We ran r²SCAN on the (100) surface plane of Sn2Pd2Ba in P4/nmm (7.1 Å thick layer) and found that its surface energy σ is 0.80 J/m^2.

We ran r²SCAN on the (110) surface plane of Al5CoMn4 in P4/mmm (5.8 Å thick layer) and found that its surface energy σ is 1.80 J/m^2.

When the (010) surface plane of Ru6ZrHf5 in Cmmm (13.6 Å thick layer) is calculated with optB88-vdW (remark: doubtful: it includes the strain energy of another functional's geometry), the surface energy σ is 2.48 J/m^2.

We ran HISS on the (001) surface plane of TiSe2 in Fd-3m (7.5 Å thick layer) (remark: doubtful: it includes the strain energy of another functional's geometry) and found that its surface energy σ is 0.37 J/m^2.

We ran HSE on the (100) surface plane of MoNaKO2F4 in P4/nmm (12.0 Å thick layer) (remark: doubtful: the cells may differ in a second way, such as a distortion that only some of them made, so their differences needn't come from the stated change) and found that its surface energy σ is 0.05 J/m^2.

We ran PET-MAD-S 1.6 (machine-learned potential) on the (110) surface plane of BiGaPt2Hf2 in I-42d (6.7 Å thick layer) and found that its surface energy σ is 1.70 J/m^2.

We ran rigid-ion Morse (force field) on the (001) surface plane of ZrSrO3 in C2/c (11.1 Å thick layer) and found that its surface energy σ is 1.37 J/m^2.

We ran r²SCAN on the (100) surface plane of Co3B in Pnma (5.1 Å thick layer) and found that its surface energy σ is 2.86 J/m^2.